{"compound": "NV2", "space_group": "P-31m", "system": "interstitial Cr (Cr_i) diffusion", "method": "PBEsol on r2SCAN geometries", "remark": "not checked against measurements", "migration barrier (within the (001) plane) [eV]": 1.19, "migration barrier (in all three dimensions) [eV]": 1.51, "solution energy at the highest saddle (against bulk Cr) [eV]": 5.65}
{"compound": "the gas-phase protolysis Pt(CH3)(cod)Cl + HCl → Pt(cod)Cl2 + CH4", "system": "cod: 1,5-cyclooctadiene", "method": "ωB97M-V//ωB97X-D3(BJ)", "Eckart tunneling factor at the highest transition state (100 °C)": 1.7, "Eckart tunneling factor at the highest transition state (200 °C)": 1.4, "Eckart tunneling factor at the highest transition state (300 °C)": 1.3, "Eckart tunneling factor at the highest transition state (400 °C)": 1.2}
{"compound": "diamond cubic Si", "space_group": "Fd-3m", "system": "Cl_i defect, charge 0, spin 1/2, about C2 symmetry, nucleus: Si with 4 Si at 2.36 Å, 5.04 Å from the atom with the most spin, mean of 2 alike", "method": "PBEsol on HSE06 geometries", "remark": "the cell is far too small for this state; sensitive to the k-mesh; rough, as it's sensitive to the k-mesh; the isotropic part lacks core polarization", "isotropic ²⁹Si hyperfine coupling a [MHz]": -14.4, "axial ²⁹Si hyperfine coupling b (A∥ = a + 2b) [MHz]": -0.19}
{"compound": "α-cristobalite SiO2(101) with 4.9 single silanols per nm²", "system": "reaction O-Zr(NEtMe)3* + NH2 → O-Zr(NEtMe)2(NMeCHMe)* + NH3 (hydrogen abstraction by a radical; following O-H* + Zr(NEtMe)4 → O-Zr(NEtMe)3* + HNEtMe; the grafted Zr is bonded to one O and one OH of the surface), 1.63 nm² cell", "method": "RPBE//r2SCAN+rVV10", "remark": "not checked against measurements", "reaction energy (from the separated reactants to the separated products) [eV]": -0.98, "reaction energy (from the separated reactants to the separated products, at the best site found) [eV]": -1.14, "reaction energy (from the separated reactants to the adsorbed products, before desorption) [eV]": -0.94, "desorption energy of the gaseous product [eV]": -0.04}